- H-terminated Ge(111) (one H per surface Ge atom), etch step (*Ge)3GeH + H2O(g) → (*Ge)3Ge(OH) + H2(g) (H2O replacing H), 1.25 nm² cell: r²SCAN+rVV10 length of the new Ge-O bond in the product 1.81 Å
- bare W(110), reaction HfCl4 → HfCl3* + Cl* at a full inhibitor layer of N,N-dimethylaniline (bound by PhNMe2 → C8H10N* + ½ H2; 2.0 per nm²), 1.48 nm² cell, gas at 10 Pa: transition-state theory on rev-vdW-DF2//r²SCAN+rVV10 (remark: not checked against measurements; with estimated vibrations) Arrhenius activation energy of the reaction from the adsorbed state (250 °C) 0.22 eV, log10 of the rate constant of the reaction from the adsorbed state in s⁻¹ (250 °C) 11.0, log10 of the reverse rate constant in s⁻¹ (250 °C) 12.1, log10 of the forward rate per site in s⁻¹, ignoring the reverse reaction (250 °C) 4.0
- oxygen vacancy near the a-SiO₂/a-InGaZnO₄ interface, 6.4 Å into the amorphous InGaZnO4 from interface 1, total charge 0, reaction: the O vacancy + H2 → 2 H on its cations: r²SCAN + harmonic transition-state theory (remark: one path at one site in one model; may include a change elsewhere in the stack; the reactants have a lower arrangement; only H's modes are counted, with one too many at the saddle; no tunnelling; not checked against measurements) kinetic isotope effect on the forward rate, hydrogen over deuterium (at 125 °C) 1.7, kinetic isotope effect on the forward rate, hydrogen over deuterium (at 400 °C) 1.5
- N/Mo(110) penetration TS, the most weakly bound atom of an adsorbed layer of 10.7 N atoms/nm² (6 per cell), with the others left on the surface, between its most stable site up to 2.15 Å deep and that 2.15 to 4.3 Å deep: rev-vdW-DF2 largest displacement of a host atom (in the cell, from all its N atoms together) 0.43 Å, strain energy of the host lattice (in the cell, from all its N atoms together) 2.66 eV
- Sn_S substitutional impurity in unsupported 2D penta-PdS₂: HSE06 hybrid DFT (remark: such sites, shapes and spins missed their lab check) net spin moment (charge -1) 1 μB, distance from the Sn atom to its nearest neighbour, S (charge -1) 2.47 Å, Bader charge of the Sn atom (charge -1) 0.81 e
- AlMe3 adsorbed on fluorinated bixbyite Y2O3(111), with 3.1 bridging F per nm², coverage 0.52 per nm², intact: HSE06-D3//r²SCAN+rVV10 (remark: not checked against measurements; counts from the monomer, though the vapour can be largely dimers) adsorption energy (negative if bound) -2.71 eV
- H-terminated Si(001)-(2×1), reaction SnCl2(g) + H* → SnHCl2* (insertion in a surface bond) at a surface Ge atom next to Ge, 2.36 nm² cell: HSE06-D3(BJ)//r²SCAN+rVV10 (remark: its k-points omit Γ, so the gap may be too wide) computed gap of the thin slab with its surface states (before the step) 2.42 eV, highest occupied level of the slab (before the step, relative to vacuum) -5.62 eV, lowest unoccupied level of the slab (before the step, relative to vacuum) -3.20 eV, computed gap of the thin slab with its surface states (at the transition state) 1.67 eV, computed gap of the thin slab with its surface states (with the products adsorbed) 2.42 eV
- gas-phase reaction SiF4(OMe2) → SiF4 + Me2O: r²SCAN-D4//PBE0-D3(BJ) (remark: not checked against measurements; a ligand is only loosely held) bond dissociation enthalpy at 298 K 21.6 kJ/mol
- gas-phase dissociation W(tBu)Cl5⁻ → WCl5⁻ + tBu: ωB97M-V//ωB97X-D3(BJ) (remark: not checked against measurements; far from the other functionals) dissociation energy at 0 K 0.83 eV
- CH₃NC(CH₂)NCH₃(ads) → CH₃NC(CH₂)NCH₂(ads) + H(ads) on Si-terminated RhSi(011) (MnP type, axes b < a < c): optB88-vdW//rev-vdW-DF2 (remark: not checked against measurements) reaction energy (each species adsorbed separately) 0.52 eV
- the Zr adatom on Al-terminated D023 Al3Zr(103), ideal cut, lowest-energy termination: DFT (PBEsol) (remark: the same calculation in r2SCAN missed its lab check on pure metals' adatoms; its lowest form is Zr on Al's site plus Al adatom; a lower path may exist; a lower form of the defect may exist; uses lower magnetic states in which it wasn't relaxed; this ideal face wouldn't be stable in equilibrium) migration barrier (across [010]) 1.98 eV, activation energy of diffusion, formation plus migration (across [010], stoichiometric crystal at 300 °C) 3.02 eV, saddle-point energy relative to the unreconstructed defect (across [010]) 1.83 eV
- ZnTe (space group F4̄3m, cubic), Te-site Sn (SnTe): HSE06 hybrid DFT zero phonon line (electron capture at charge 0) 1.35 eV, relaxation energy (electron capture at charge 0) 0.33 eV, mean phonon energy (electron capture at charge 0) 18 meV, lower bound on the Huang Rhys factor (electron capture at charge 0) 18.1, classical barrier to nonradiative capture (electron capture at charge 0) 0.80 eV, emission peak if radiative (electron capture at charge 0) 1.02 eV
- a single Ti adatom on Al(111): RPBE (remark: the same calculation in r2SCAN+rVV10 missed its lab check on barriers) hopping diffusion barrier in the easiest direction 0.151 eV
- adatom of Au on free-standing monolayer MoS2 (2H) under 2% biaxial compression: rev-vdW-DF2 (remark: not checked against measurements) binding energy of the free neutral atom to the sheet (positive if bound) 0.89 eV
- the gas-phase reaction IrI3 → IrI2 + I: a collision-limit estimate on ωB97M(2)//PBE0-D3(BJ) with Lindemann falloff (remark: not checked against measurements; a ground state's spin is unsure; spin-orbit coupling is treated only roughly) log10 of an upper bound on the rate constant in s⁻¹ (300 °C, in 100 Pa of N2) -3.8
- dissociation of SiI₃OCH(CH₂N(CH₃)₂)(CH₃)* into dmap* and SiI₃* on the Si-terminated NiSi₂(111) surface, dmap: 1-dimethylamino-2-propoxide: r²SCAN+rVV10//rev-vdW-DF2 (remark: the same calculation in rev-vdW-DF2 missed its lab check; only an estimate, as no saddle converged) activation barrier from the adsorbed reactant 0.32 eV, energy of the transition state relative to the gas-phase reactant -1.16 eV
- dried amorphous SiO2, with strained, exposed Si and 1.4 free OH per nm², reaction HfCp(NMe2)3 → Hf(C5H5)(NMe2)2* + NMe2* (opening one of the surface's Si-O bonds; HfCp(NMe2)3 = (cyclopentadienyl)tris(dimethylamido)hafnium), 1.45 nm² cell: optB88-vdW//r²SCAN+rVV10 (remark: not checked against measurements; one patch of a glass that a learned potential made; the slab has a lower form) reaction energy (from the separated reactants to the adsorbed products) -3.85 eV
- gaseous Al(Me-amd)I2, 10 Pa in 100 Pa of N2, Me-amd: N,N'-dimethylacetamidinate: unimolecular rate theory on ωB97M-V//PBE0-D3(BJ) (remark: this method missed its lab check on main-group rates) log10 of an upper bound on the total one-step unimolecular decomposition rate in s⁻¹ (100 °C) -23.1, log10 of an upper bound on the total one-step unimolecular decomposition rate in s⁻¹ (200 °C) -15.3, log10 of an upper bound on the total one-step unimolecular decomposition rate in s⁻¹ (300 °C) -10.2, log10 of an upper bound on the total one-step unimolecular decomposition rate in s⁻¹ (400 °C) -6.6, temperature at which an upper bound on the total one-step unimolecular decomposition rate reaches 0.01 s⁻¹ 595 °C
- gaseous SOBr, name: bromooxosulfur: PBE0-D3(BJ)//ωB97X-D3(BJ) (remark: not checked against measurements) vertical ionization energy 9.66 eV, adiabatic ionization energy 9.49 eV, vertical electron affinity 1.52 eV
- Zr₂Al₂O₇ in non-crystalline form, reaction Al-O + H2O → Al-OH + H-O of one molecule with one Al-O bond, at one 1.81 Å bond picked as typical, with the attacked Al bonded to 5 O, and the leaving O to 1 Al and 2 Zr at angles of 112° and 133° to the bond: r²SCAN+rVV10 (remark: this method missed its lab check on reaction energies; a learned potential made the glass; other bonds change too; the search is unsure in glasses with a metal; the attacked bond doesn't fully break) reaction energy (from the free gas and the empty glass, negative if favourable) 0.64 eV
- gas-phase ion-pair formation e⁻ + GaMe3(NHMe2) → GaMe2(NHMe2)⁺ + CH3⁻ + e⁻: B2GP-PLYP-D3(BJ)//ωB97X-D3(BJ) (remark: not checked against measurements) thermochemical threshold energy at 0 K 8.05 eV
- hydroxylated α-Al₂O₃(0001) (15.3 bridging OH/nm²), ordered monolayer of the aminosilane C6H17NSi (O-H* + R-SiMe2(NMe2) → O-SiMe2R* + HNMe2, R = ethyl), 2.04 molecules per nm², 2 per cell: optB88-vdW on rev-vdW-DF2 geometries (remark: not checked against measurements) reaction energy per molecule (from the uncoated surface and the gas, negative if favourable) -0.75 eV
- Ru (space group P63/mmc), cleavage through a sheet of interstitial H in the (0001) plane, 15.79 H per nm² or 1 per primitive cell of the plane, neutral cell, cut between atomic planes 2.13 Å apart, with H in the crystal before cleaving: r2SCAN meta-GGA Bader charge of H -0.21 e, shortest H-Ru distance 1.963 Å, expansion normal to the sheet 0.18 Å
- the reaction SiBr* → Br* + Si* on Si-terminated TaSi2(10-12): rev-vdW-DF2 (remark: this method missed its lab check; the saddle has no imaginary mode on a rigid slab; an earlier saddle may be higher) activation barrier from the adsorbed reactant 0.51 eV
- titanium at the coincidence-lattice interface of molybdenum (110) with the oxygen-terminated (0001) face of α-quartz SiO₂, one solute atom per 1.19 nm², matched at 17:6 surface cells, rotated by 4.7°, SiO2 strained by -0.9% and -4.3%: DFT (PBEsol) (remark: the same calculation in r2SCAN missed its lab check; an idealized interface, with no sites tried inside the SiO2; the partner has distorted; the conductor would break within itself first; the fracture surfaces are metastable; the bare oxygen-rich face may have a lower form) Rice-Wang change in the work of separation per solute atom (negative if embrittling) (solute on the Mo fracture surface) 0.73 eV
- gas-phase reaction ZrCp2Me2 + H2O → ZrCpMe2(OH) + CpH: transition-state theory on PBE0-D3(BJ) (remark: not checked against measurements; the barrier from the reactants' complex may be much higher) log10 of the rate per molecule in s⁻¹ under 100 Pa of the co-reactant (200 °C) -7.5, log10 of the rate per molecule in s⁻¹ under 100 Pa of the co-reactant (300 °C) -5.7, log10 of the rate per molecule in s⁻¹ under 100 Pa of the co-reactant (400 °C) -4.4
- gas-phase reaction ZrCl₂(NH₂)₂⁻ → ZrCl₂(NH₂)⁻ + NH₂: ωB97M-V//ωB97X-D3(BJ) (remark: not checked against measurements) dissociation energy at 0 K 3.82 eV
- HfO₂, o-phase, Pbca, antipolar, clamped to the polar phase's (111) plane at -1% biaxial strain, in its own lowest orientation: DFT-LDA (remark: not checked against measurements) shortest edge of the pseudocubic cell 4.939 Å, middle edge of the pseudocubic cell 4.983 Å, longest edge of the pseudocubic cell 5.159 Å
- am-InGaZnO₄, Ga atom (bonded to 4 O; 3.79 Å from the defect) at an O vacancy holding one H (charge -1; as H on metal; the missing O was bonded to 3 In and 1 Zn; nearest metals Zn at 1.5 Å, Zn at 1.7 Å, Zn at 1.8 Å, Zn at 2.4 Å and Zn at 3.2 Å): r2SCAN meta-GGA (remark: such values missed their lab check; a learned potential made the glass; metals trap two of the electrons, and in HSE06 such forms are almost never as stable as charge +1; includes a lasting rearrangement of the glass) quadrupole coupling C_Q of ⁷¹Ga 10.7 MHz, field-gradient asymmetry η 0.84
- gas-phase reaction ZnMe(O2CH) → ZnHMe + CO2: transition-state theory on ωB97M-V//PBE0-D3(BJ) (remark: not checked against measurements) log10 of the high-pressure rate constant in s⁻¹ (200 °C) -2.6, log10 of the high-pressure rate constant in s⁻¹ (300 °C) 0.2, log10 of the high-pressure rate constant in s⁻¹ (400 °C) 2.2
- reaction Al(EtCp)(CH3)2* → Al(EtCp)(CH3)* + CH3* on Al/Ir-terminated IrAl(110): RPBE//rev-vdW-DF2 activation barrier from the adsorbed reactant 0.31 eV, energy of the transition state relative to the gas-phase reactant -0.69 eV
- a-SiCN:H with 21 at.% H (modeled as Si₄₆N₃₂C₂₆H₂₈), reaction Si-C + H2O → Si-OH + H-C of one molecule with one Si-C bond, at one 1.92 Å bond picked as typical, with the attacked Si bonded to 1 H, 1 N and 2 C, and the leaving C to 4 Si at angles of 97°, 111° and 119° to the bond, before the molecule comes: r²SCAN+rVV10 (remark: the glass is a bond-switching model) Bader charge of the attacked Si 2.80 e, Bader charge of the leaving C -2.66 e